Calculated properties

Calculations on the reaction CH3CH2I* → C2H5* + I* on Rh(111) precovered with 3.0 CH2CHCH2 per nm² (1.01 nm² cell) with rev-vdW-DF2 (remark: this method missed its lab check on clean surfaces' barriers; any barrier to entering the layer is left out) yield an E_TS − E(gas-phase reactant) of -0.52 eV.
With optB88-vdW//rev-vdW-DF2, we obtain for (CH3)2NNH2(a) → N(CH3)2(a) + NH2(a) on Mo(110) precovered with 3.6 × 10¹⁴ PF3/cm² (1.12 nm² cell) (remark: the same calculation in rev-vdW-DF2 missed its lab check on clean surfaces' barriers; any barrier to entering the layer is left out) an E_TS − E(gas-phase reactant) of -1.93 eV.